DFT results

Q: What does hybrid DFT (HSE06) give for hexagonal NiRu2Mo in P-6m2 (P = 6 GPa)?
A: The DOS near EF (about ±0.2 eV) is 0.907 states/eV per atom and the average Fermi velocity is 3.899 10⁵ m/s.

Q: What does AM05 give for tetragonal HgBa4 in I4/m?
A: The DOS near EF (about ±0.2 eV) is 1.276 states/eV per atom.

Task: estimate the SCAN result for tetragonal NiCuRu2 in P4mm (in the Ru2PtNi lattice).
Answer: DOS near EF (about ±0.2 eV) 1.052 states/eV per atom and average Fermi velocity 3.563 10⁵ m/s

Q: What does HSE03 give for Ga2In2AsSb3 in R3m?
A: The DOS near EF (about ±0.2 eV) is 0.042 states/eV per atom.

Q: What does r2SCAN+SOC give for Hf4BN3 in Pm-3m?
A: The DOS near EF (about ±0.2 eV) is 0.259 states/eV per atom.

Q: What does DFT (LDA) give for rhombohedral GaSi2Ge in R3m?
A: The DOS near EF (about ±0.2 eV) is 0.372 states/eV per atom and the average Fermi velocity is 10.66 10⁵ m/s.

Q: What does DFT (LDA) give for cubic ZnNiCoZr in F-43m (under uniaxial strain of +1% in the [111] direction, other dimensions fixed)?
A: The DOS near EF (about ±0.2 eV) is 0.816 states/eV per atom, the average Fermi velocity is 3.184 10⁵ m/s, the strain energy is 1.106 meV per atom and the uniaxial stress (tension positive) is 2.694 GPa.

Task: estimate the SCAN result for orthorhombic ordered Hf0.5Ti0.5PdW in Imm2 (under uniaxial strain of +2.25% in the [010] direction, other dimensions fixed).
Answer: DOS near EF (about ±0.2 eV) 1.036 states/eV per atom

Task: estimate the PBEsol+D3(BJ) result for tetragonal LiCaAs in I4/mmm.
Answer: DOS near EF (about ±0.2 eV) 0.192 states/eV per atom

Task: estimate the hybrid DFT (HSE06) result for trigonal Nb3VC2N2 in P3m1.
Answer: DOS near EF (about ±0.2 eV) 0.439 states/eV per atom

Task: estimate the r2SCAN+rVV10 result for rhombohedral GaAgBa2 in R3m.
Answer: DOS near EF (about ±0.2 eV) 0.716 states/eV per atom

Q: What does HISS give for cubic Al3Hf in Pm-3m (P = 12 GPa)?
A: The DOS near EF (about ±0.2 eV) is 0.383 states/eV per atom and the average Fermi velocity is 8.615 10⁵ m/s.

Q: What does DFT (r2SCAN) give for AuRh3 in P-6m2?
A: The DOS near EF (about ±0.2 eV) is 1.634 states/eV per atom, the average Fermi velocity is 2.967 10⁵ m/s, the orientationally averaged unscreened plasma frequency is 5.954 eV, the unscreened plasma energy in the basal plane is 6.273 eV, the Drude plasma frequency for light polarized along c is 5.258 eV and the direction-averaged ρλ is 5.414 10⁻¹⁶ Ω m².

Task: estimate the rSCAN result for cubic Cu4CoNb in F-43m.
Answer: DOS near EF (about ±0.2 eV) 0.370 states/eV per atom

Task: estimate the MS2 result for tetragonal CuCo3 in P4/mmm.
Answer: DOS near EF (about ±0.2 eV) 0.758 states/eV per atom, average Fermi velocity 3.444 10⁵ m/s, degree of spin polarisation around EF -59.39 % and maximum spin magnetic moment on a single atom 1.736 μB

Q: What does DFT (LDA) give for tetragonal Ru2LaSi2N in I4/mmm?
A: The DOS near EF (about ±0.2 eV) is 0.293 states/eV per atom.

Task: estimate the LDA (VWN) result for hexagonal InTaS2 in P-6m2 (ε_[0001] = -1.2%, uniaxial).
Answer: DOS near EF (about ±0.2 eV) 0.329 states/eV per atom and average Fermi velocity 4.937 10⁵ m/s

Q: What does WC give for LuCuSi in P63mc (+1% biaxial strain in the (0001) plane)?
A: The DOS near EF (about ±0.2 eV) is 0.171 states/eV per atom, the strain energy is 2.410 meV per atom and the average in-plane stress (tensile positive) is 2.297 GPa.

Q: What does r2SCAN+D3(BJ)+SOC give for InGa3AsSb3 in R3m (-3% biaxial strain in the (0001) plane)?
A: The DOS near EF (about ±0.2 eV) is 0.031 states/eV per atom.

Q: What does DFT (r2SCAN) give for tetragonal CuMoHf2 in P4/mmm?
A: The DOS near EF (about ±0.2 eV) is 0.838 states/eV per atom, the average Fermi velocity is 4.194 10⁵ m/s, the orientationally averaged unscreened plasma frequency is 5.121 eV, the unscreened plasma energy in the basal plane is 5.205 eV, the Drude plasma frequency for light polarized along c is 4.949 eV and the direction-averaged ρλ is 8.913 10⁻¹⁶ Ω m².

Task: estimate the DFT (LDA) result for Au2AgGa2 in P-3m1.
Answer: DOS near EF (about ±0.2 eV) 0.276 states/eV per atom

Task: estimate the r2SCAN-L result for L12 TiPd3 in Pm-3m.
Answer: DOS near EF (about ±0.2 eV) 0.645 states/eV per atom and average Fermi velocity 1.993 10⁵ m/s

Task: estimate the BLYP result for L11 PtPd in R-3m.
Answer: DOS near EF (about ±0.2 eV) 2.176 states/eV per atom and average Fermi velocity 3.003 10⁵ m/s

Q: What does DFT-PBEsol give for Mo6IrAl in P4/mmm?
A: The DOS near EF (about ±0.2 eV) is 0.803 states/eV per atom, the polycrystalline shear modulus in the Voigt-Reuss-Hill approximation is 86.00 GPa, the Young's modulus (Voigt–Reuss–Hill average) is 232.9 GPa, the elastic stiffness coefficient c11 is 391.0 GPa, the elastic stiffness coefficient c12 is 163.7 GPa and the elastic stiffness coefficient c13 is 245.3 GPa.